Computed values

SrPbWO6 [P312] by PBEsol => bulk modulus 83 GPa
NbHfCo₄Si₄ [Cmmm] by MACE-MPA-0 (machine-learned potential) => bulk modulus 206 GPa
Hg₂Cd₂SeTe₃ [Pmm2] by Stillinger-Weber (force field) => bulk modulus 45 GPa
tetragonal barium tungstate, started as I41/a by PBEsol => bulk modulus 63 GPa; vs measured: bulk modulus = 57 GPa
Al₄PAs₂Sb [R3m] by PET-OMAD-S (machine-learned potential) => bulk modulus 65 GPa
Cd₃ZnSeTe₃ [R3m] by SevenNet-0 (machine-learned potential) => bulk modulus 34 GPa
Bi₂Zn₂RbCs [P4mm] by PBEsol => bulk modulus 17 GPa
WLu₅LaO₁₂ [P1] by PBEsol => bulk modulus 150 GPa
PbB2GeO6 [R-3] by PBEsol => bulk modulus 131 GPa
SnZn₂AuCa [I4mm] by PET-MAD-S 1.6 (machine-learned potential) => bulk modulus 62 GPa
HfPbSi2CGe3 [Cm] by PBEsol => bulk modulus 69 GPa
Au2CuIn [I4/mmm] by PET-OMat-S (machine-learned potential) => bulk modulus 105 GPa
LuAc₃O₄Se₂ [Cm] by PBEsol => bulk modulus 92 GPa
In₃AuNi₂ [Cmmm] by PBEsol => bulk modulus 112 GPa
BiSbSTe₂ [P2/m] by rVV10 => bulk modulus 34 GPa
GaTi₂Sb₃ [P-4m2] by PET-OMAD-S (machine-learned potential) => bulk modulus 97 GPa